Computed values

According to rigid-ion Morse (force field), CaMgSn₂O₆ in R3 has an arithmetic mean of the Voigt and Reuss shear moduli of 65.77 GPa, a Young's modulus (Voigt–Reuss–Hill average) of 170.3 GPa, a highest zone-center phonon frequency of the computed cell of 743.7 cm-1, a mixing energy relative to CaSnO₃ and MgSnO₃ in the R-3 structure of 16.58 meV atom⁻¹, a νH of 0.294 and a polycrystalline P-wave velocity of 6.508 km/s. At the DFT-PBEsol level, La₂YIn₃Te₆ in C2/m shows an arithmetic mean of the Voigt and Reuss shear moduli of 19.05 GPa, a Young's modulus (Voigt–Reuss–Hill average) of 47.60 GPa, a νH of 0.249, a polycrystalline P-wave velocity of 3.086 km/s, an isotropic aggregate VS of 1.783 km/s and a Debye characteristic temperature from elastic data of 181.7 K. At the MACE-MPA-0 (machine-learned potential) level, MgSeO₄ in I-4 shows an arithmetic mean of the Voigt and Reuss shear moduli of 8.02 GPa, a Young's modulus (Voigt–Reuss–Hill average) of 20.25 GPa, an elastic stiffness c11 of 28.69 GPa, an elastic stiffness c12 of 0.11 GPa, an elastic stiffness c13 of 11.39 GPa and an elastic stiffness c33 of 26.91 GPa. According to PET-OMat-S (machine-learned potential), ordered Y₂HfAs₂.₅P₀.₅ in Cm has an arithmetic mean of the Voigt and Reuss shear moduli of 56.92 GPa, a Young's modulus (Voigt–Reuss–Hill average) of 141.2 GPa, a highest zone-center phonon frequency of the computed cell of 290.8 cm-1, a mixing energy relative to Y₂HfP₃ and Y₂HfAs₃ in the P-3m1 structure of -0.149 meV atom⁻¹, a νH of 0.240 and a polycrystalline P-wave velocity of 4.919 km/s. According to SevenNet-l3i5 (machine-learned potential), HgZnS2 in Pmc21 has an arithmetic mean of the Voigt and Reuss shear moduli of 19.47 GPa, a Young's modulus (Voigt–Reuss–Hill average) of 52.35 GPa, a νH of 0.344, a polycrystalline P-wave velocity of 3.743 km/s, an isotropic aggregate VS of 1.823 km/s and a Debye characteristic temperature from elastic data of 213.2 K. According to MACE-MPA-0 (machine-learned potential), CdSbAsO₅ in P-1 has an arithmetic mean of the Voigt and Reuss shear moduli of 24.30 GPa, a Young's modulus (Voigt–Reuss–Hill average) of 60.97 GPa, a highest zone-center phonon frequency of the computed cell of 796.9 cm-1, a νH of 0.254, a polycrystalline P-wave velocity of 3.741 km/s and an isotropic aggregate VS of 2.148 km/s. At the SevenNet-0 (machine-learned potential) level, Ti₇Fe₆ in R-3m shows an arithmetic mean of the Voigt and Reuss shear moduli of 32.52 GPa, a Young's modulus (Voigt–Reuss–Hill average) of 89.54 GPa, an elastic stiffness c11 of 164.9 GPa, an elastic stiffness c12 of 76.28 GPa, an elastic stiffness c13 of 102.7 GPa and an elastic stiffness c33 of 221.5 GPa. At the optB88-vdW level, Mg₂AgInSe₄ in I-42m shows an arithmetic mean of the Voigt and Reuss shear moduli of 13.09 GPa, a Young's modulus (Voigt–Reuss–Hill average) of 35.97 GPa, an elastic stiffness c11 of 59.46 GPa, an elastic stiffness c12 of 44.91 GPa, an elastic stiffness c13 of 41.71 GPa and an elastic stiffness c33 of 54.34 GPa. According to PET-MAD-S 1.6 (machine-learned potential), NaLiPb₂S₃ in Cm has an arithmetic mean of the Voigt and Reuss shear moduli of 15.55 GPa, a Young's modulus (Voigt–Reuss–Hill average) of 38.35 GPa, a highest zone-center phonon frequency of the computed cell of 357.4 cm-1, a νH of 0.233, a polycrystalline P-wave velocity of 3.026 km/s and an isotropic aggregate VS of 1.786 km/s. According to DFT-PBEsol, GaB₂P₂Sb in P3m1 has an arithmetic mean of the Voigt and Reuss shear moduli of 81.17 GPa, a Young's modulus (Voigt–Reuss–Hill average) of 195.0 GPa, an elastic stiffness c11 of 218.1 GPa, an elastic stiffness c12 of 54.03 GPa, an elastic stiffness c13 of 43.68 GPa and an elastic stiffness c33 of 262.0 GPa. According to PET-OMat-S (machine-learned potential), Sc₈C₂Bi₃Pb in Amm2 has an arithmetic mean of the Voigt and Reuss shear moduli of 38.36 GPa, a Young's modulus (Voigt–Reuss–Hill average) of 97.17 GPa, a highest zone-center phonon frequency of the computed cell of 528.6 cm-1, a mixing energy relative to Sc₄CPb₂ and Sc₄CBi₂ in the I4/mmm structure of -4.128 meV atom⁻¹, a νH of 0.266 and a polycrystalline P-wave velocity of 4.297 km/s. At the DFT-PBEsol level, RbLaTl2Br6 in R3 shows an arithmetic mean of the Voigt and Reuss shear moduli of 2.96 GPa, a Young's modulus (Voigt–Reuss–Hill average) of 8.26 GPa, an elastic stiffness c11 of 20.98 GPa and an elastic stiffness c12 of 16.37 GPa. At the PET-OMat-S (machine-learned potential) level, PtCo3Ge4 in Pm shows an arithmetic mean of the Voigt and Reuss shear moduli of 64.08 GPa, a Young's modulus (Voigt–Reuss–Hill average) of 168.3 GPa, a highest zone-center phonon frequency of the computed cell of 292.7 cm-1, a νH of 0.313, a polycrystalline P-wave velocity of 4.931 km/s and an isotropic aggregate VS of 2.572 km/s. At the MACE-MPA-0 (machine-learned potential) level, YBiC₃N₆ in R3c shows an arithmetic mean of the Voigt and Reuss shear moduli of 20.85 GPa, a Young's modulus (Voigt–Reuss–Hill average) of 57.72 GPa, a highest zone-center phonon frequency of the computed cell of 2266 cm-1, a mixing energy relative to Y₂C₃N₆ and Bi₂C₃N₆ in the R-3c structure of -15.76 meV atom⁻¹, a νH of 0.385 and a polycrystalline P-wave velocity of 5.452 km/s. According to hybrid DFT (HSE06), half-Heusler TiIrAs in F-43m has an arithmetic mean of the Voigt and Reuss shear moduli of 75.71 GPa, a Young's modulus (Voigt–Reuss–Hill average) of 201.2 GPa, an elastic stiffness c11 of 271.3 GPa, an elastic stiffness c12 of 157.8 GPa, an elastic stiffness c44 of 91.84 GPa and a νH of 0.329. According to PET-OMAD-S (machine-learned potential), TaVMo in Imma has an arithmetic mean of the Voigt and Reuss shear moduli of 64.24 GPa, a Young's modulus (Voigt–Reuss–Hill average) of 174.8 GPa, a highest zone-center phonon frequency of the computed cell of 402.1 cm-1, a mixing energy relative to TaV₂ and TaMo₂ in the Fd-3m structure of -60.64 meV atom⁻¹, a νH of 0.361 and a polycrystalline P-wave velocity of 5.032 km/s. According to MACE-MPA-0 (machine-learned potential), VInO₃ in R3c has an arithmetic mean of the Voigt and Reuss shear moduli of 61.63 GPa, a Young's modulus (Voigt–Reuss–Hill average) of 166.0 GPa, a highest zone-center phonon frequency of the computed cell of 693.5 cm-1, a mixing energy relative to In₂O₃ and V₂O₃ in the R-3c structure of 25.61 meV atom⁻¹, a νH of 0.346 and a polycrystalline P-wave velocity of 6.586 km/s. At the MACE-MPA-0 (machine-learned potential) level, Y5PtAu4 in P4/mmm shows an arithmetic mean of the Voigt and Reuss shear moduli of 34.03 GPa, a Young's modulus (Voigt–Reuss–Hill average) of 90.26 GPa, an elastic stiffness c11 of 131.1 GPa, an elastic stiffness c12 of 62.23 GPa, an elastic stiffness c13 of 64.11 GPa and an elastic stiffness c33 of 135.7 GPa. According to DFT-PBEsol, AgBS₂ in R3c has an arithmetic mean of the Voigt and Reuss shear moduli of 8.95 GPa, a Young's modulus (Voigt–Reuss–Hill average) of 24.63 GPa, an elastic stiffness c11 of 72.77 GPa and an elastic stiffness c12 of 40.44 GPa. According to PET-OMAD-S (machine-learned potential), Cd₅HgTe₆ in P31m has an arithmetic mean of the Voigt and Reuss shear moduli of 12.64 GPa, a Young's modulus (Voigt–Reuss–Hill average) of 34.33 GPa, a highest zone-center phonon frequency of the computed cell of 153.9 cm-1, a mixing energy relative to HgTe and CdTe in the P63mc structure of 1.715 meV atom⁻¹, a νH of 0.358 and a polycrystalline P-wave velocity of 3.044 km/s. According to EAM (force field), Pt6Cu5Al in Cmmm (remark: doubtful: it relaxed to a cell whose proportions differ from the given one's by over 8%) has an arithmetic mean of the Voigt and Reuss shear moduli of 53.53 GPa, a Young's modulus (Voigt–Reuss–Hill average) of 147.0 GPa, a νH of 0.373, a polycrystalline P-wave velocity of 4.073 km/s, an isotropic aggregate VS of 1.835 km/s and a Debye characteristic temperature from elastic data of 260.8 K. According to PET-OMAD-S+D3(BJ) (machine-learned potential), ordered In₀.₅Ga₀.₅S in P6₃mc has an arithmetic mean of the Voigt and Reuss shear moduli of 21.83 GPa, a Young's modulus (Voigt–Reuss–Hill average) of 55.68 GPa, an elastic stiffness c11 of 95.50 GPa, an elastic stiffness c12 of 34.93 GPa, an elastic stiffness c13 of 17.62 GPa and an elastic stiffness c33 of 57.44 GPa. According to PET-OMAD-S (machine-learned potential), LaGa₂Si₂ in P-3m1 has an arithmetic mean of the Voigt and Reuss shear moduli of 26.58 GPa, a Young's modulus (Voigt–Reuss–Hill average) of 70.85 GPa, an elastic stiffness c11 of 100.7 GPa, an elastic stiffness c12 of 62.57 GPa, an elastic stiffness c13 of 48.05 GPa and an elastic stiffness c33 of 118.0 GPa. At the MACE-MPA-0 (machine-learned potential) level, Cs₄Ta₃BiO₁₂ in Im-3m shows an arithmetic mean of the Voigt and Reuss shear moduli of 78.48 GPa, a Young's modulus (Voigt–Reuss–Hill average) of 183.8 GPa, an elastic stiffness c11 of 192.4 GPa, an elastic stiffness c12 of 43.63 GPa, an elastic stiffness c44 of 81.31 GPa and a highest zone-center phonon frequency of the computed cell of 696.5 cm-1. At the MACE-MPA-0 (machine-learned potential) level, Na₄LiSbO₅ in Cm shows an arithmetic mean of the Voigt and Reuss shear moduli of 35.21 GPa, a Young's modulus (Voigt–Reuss–Hill average) of 87.28 GPa, a highest zone-center phonon frequency of the computed cell of 588.7 cm-1, a mixing energy relative to Li₅SbO₅ and Na₅SbO₅ in the C2/m structure of 31.30 meV atom⁻¹, a νH of 0.239 and a polycrystalline P-wave velocity of 5.473 km/s. At the MACE-MPA-0 (machine-learned potential) level, YScSe₂ in Cm shows an arithmetic mean of the Voigt and Reuss shear moduli of 46.79 GPa, a Young's modulus (Voigt–Reuss–Hill average) of 117.7 GPa, an elastic stiffness c11 of 125.0 GPa, an elastic stiffness c12 of 43.46 GPa, an elastic stiffness c13 of 63.16 GPa and an elastic stiffness c33 of 147.3 GPa. At the PET-MAD-S 1.6 (machine-learned potential) level, Hf2TiN in Immm shows an arithmetic mean of the Voigt and Reuss shear moduli of 86.32 GPa, a Young's modulus (Voigt–Reuss–Hill average) of 216.2 GPa, a νH of 0.252, a polycrystalline P-wave velocity of 4.920 km/s, an isotropic aggregate VS of 2.833 km/s and a Debye characteristic temperature from elastic data of 370.4 K. At the Stillinger-Weber (force field) level, ordered Cd₀.₅Hg₀.₅Se₀.₂₅Te₀.₅S₀.₂₅ in Cm shows an arithmetic mean of the Voigt and Reuss shear moduli of 20.38 GPa, a Young's modulus (Voigt–Reuss–Hill average) of 53.52 GPa, a highest zone-center phonon frequency of the computed cell of 344.2 cm-1, a mixing energy relative to Cd₂Hg₂SeTe₃ and Cd₂Hg₂SeS₃ in the P3m1 structure of 9.895 meV atom⁻¹, a νH of 0.313 and a polycrystalline P-wave velocity of 3.299 km/s. According to PET-OMat-S (machine-learned potential), La₂NiN₂ in Fmmm has an arithmetic mean of the Voigt and Reuss shear moduli of 51.41 GPa, a Young's modulus (Voigt–Reuss–Hill average) of 133.2 GPa, an elastic stiffness c11 of 179.3 GPa, an elastic stiffness c12 of 71.71 GPa, an elastic stiffness c13 of 59.25 GPa and an elastic stiffness c33 of 240.9 GPa. According to SevenNet-l3i5 (machine-learned potential), AgGaO2 in I-42d has an arithmetic mean of the Voigt and Reuss shear moduli of 12.10 GPa, a Young's modulus (Voigt–Reuss–Hill average) of 34.95 GPa, an elastic stiffness c11 of 127.4 GPa, an elastic stiffness c12 of 113.7 GPa, an elastic stiffness c13 of 92.35 GPa and an elastic stiffness c33 of 105.2 GPa. At the MACE-MPA-0 (machine-learned potential) level, ordered Mg₀.₅Cd₀.₂₅Hg₀.₂₅Se in Cm shows an arithmetic mean of the Voigt and Reuss shear moduli of 15.30 GPa, a Young's modulus (Voigt–Reuss–Hill average) of 40.88 GPa, a highest zone-center phonon frequency of the computed cell of 261.6 cm-1, a mixing energy relative to MgCdSe₂ and MgHgSe₂ in the Cm structure of -0.638 meV atom⁻¹, a νH of 0.336 and a polycrystalline P-wave velocity of 3.562 km/s. At the PET-MAD-S 1.6 (machine-learned potential) level, PdSi3P2 in P1 shows an arithmetic mean of the Voigt and Reuss shear moduli of 63.18 GPa, a Young's modulus (Voigt–Reuss–Hill average) of 158.5 GPa, a νH of 0.254, a polycrystalline P-wave velocity of 6.856 km/s, an isotropic aggregate VS of 3.937 km/s and a Debye characteristic temperature from elastic data of 504.8 K.